{"compound": "Ag2CuAl2", "space_group": "Immm", "system": "-0.5% biaxial strain in the (001) plane", "method": "DFT-PBE", "longest distance from Al to its first shell of neighbours [Å]": 2.966, "strain normal to the (001) plane [%]": 0.354}
{"compound": "trigonal Co2 Rh1 Ru1", "space_group": "P3m1, No. 156", "method": "PET-OMat-S (machine-learned potential)", "lowest optical phonon at the zone centre (negative if imaginary) [cm⁻¹]": 118.5}
{"compound": "ScCuZr2O6", "space_group": "I-42m", "method": "SevenNet-l3i5 (machine-learned potential)", "lowest optical phonon at the zone centre (negative if imaginary) [cm⁻¹]": -238.9}
{"compound": "GeSb2SeTe3", "system": "sheet, -0.5% uniaxial strain along a shortest lattice vector", "method": "DFT (LDA)", "remark": "doubtful: the gap is so narrow that the bands may be inverted", "mean electron effective mass [electron masses]": 0.10}
{"compound": "monoclinic Ag4 Br1 Cl4 Cs2 I1", "space_group": "Pm, No. 6", "system": "-1.6% uniaxial strain along [001]", "method": "PBE+D3(BJ)", "calculated band gap [eV]": 2.3}
{"compound": "tetragonal Ga2 Lu1 O6 Y1", "space_group": "I4̄2m, No. 121", "method": "DFT-PBE", "lattice constant a [Å]": 5.400, "lattice constant c [Å]": 7.625, "density [g/cm³]": 7.458, "mean distance to the nearest neighbour [Å]": 2.026, "shortest distance from Ga to its first shell of neighbours [Å]": 1.906, "longest distance from Ga to its first shell of neighbours [Å]": 1.998}
{"compound": "MgNiV4O8", "space_group": "Cc", "method": "PBE+U", "volume [Å³ per atom]": 11}
{"compound": "trigonal Al1 As1 Ga1 N1", "space_group": "P3m1, No. 156", "method": "PET-OMAD-S (machine-learned potential)", "volume [Å³ per atom]": 16}
{"compound": "tetragonal WSi2", "space_group": "I4/mmm", "method": "DFT (LDA)", "density of states within about 0.2 eV of the Fermi level [states/eV per atom]": 0.093}
{"compound": "trigonal Al2 Ga1 N4 Sc1", "space_group": "P3m1, No. 156", "system": "-1.5% biaxial strain in the (0001) plane", "method": "DFT-PBEsol", "hole mass (harmonic mean over directions) [m_e]": 0.780, "energy relative to the unstrained cell [meV/atom]": 5.970, "mean in-plane stress, positive in tension [GPa]": -5.513}
{"compound": "rhombohedral Br6 Pb1 Sn1", "space_group": "R3, No. 146", "method": "PBE+D3", "formation energy [eV per atom]": -1.0}
{"compound": "monoclinic Mo1 Nb1 S3", "space_group": "P2₁/m, No. 11", "system": "+1.5% shear strain between [001] and [010]", "method": "PET-OMAD-S (machine-learned potential)", "energy relative to the unstrained cell [meV/atom]": 0.538, "shear stress [GPa]": 0.732}
{"compound": "L12 LuGa₃", "method": "DFT-r2SCAN", "density of states within about 0.2 eV of the Fermi level [states/eV per atom]": 0.364}
{"compound": "orthorhombic Mo3 Nb1 Se8", "space_group": "Pmm2, No. 25", "system": "+3% uniaxial strain along [001]", "method": "GFN1-xTB (tight binding)", "remark": "doubtful: it relaxed to a cell whose proportions differ from the given one's by over 8%", "volume [Å³ per atom]": 20}
{"compound": "Bi2 Ge1 Te4", "system": "2D sheet, +4% biaxial strain in its plane", "method": "r2SCAN+SOC", "energy relative to the unstrained cell [meV/atom]": 22.21, "mean in-plane stress, positive in tension [N/m]": 3.521}
{"compound": "rhombohedral Co1 O1 Pd1 S1", "space_group": "R3m, No. 160", "system": "+2% biaxial strain in the (11-20) plane, other dimensions held", "method": "LAK", "remark": "doubtful", "density of states within about 0.2 eV of the Fermi level [states/eV per atom]": 0.198}